When Ca3Ni4As4 (Immm) is calculated with DFT (r2SCAN), the ρλ along the worst axis is 23.5 ×10⁻¹⁶ Ω m².

When YRhAgAu intermetallic (Pmmm, No. 47) is calculated with DFT (r2SCAN), the ρλ along the worst axis is 40.7 ×10⁻¹⁶ Ω m².

When VNiGe (Pnma) is calculated with DFT (r2SCAN), the ρλ along the worst axis is 222 ×10⁻¹⁶ Ω m².

When Zr₂Au₂Ga₃ intermetallic (Cmcm, No. 63) is calculated with DFT (r2SCAN), the ρλ along the worst axis is 30.0 ×10⁻¹⁶ Ω m².